When monoclinic Sr$_{2}$Sb$_{2}$O$_{2}$S$_{3}$ (C2/m) is calculated with BLYP (remark: doubtful: it includes the strain energy of another functional's geometry), the ΔE$_{f}$ is -1.56 eV atom⁻¹.
We ran r2SCAN on cubic Mn$_{3}$Co (Fm$\bar{3}$m) and found that its ΔE$_{f}$ is 0.06 eV atom⁻¹.